* orthorhombic K₂AgP [Cmcm]: HSE06 calculated direct band gap 1.94 eV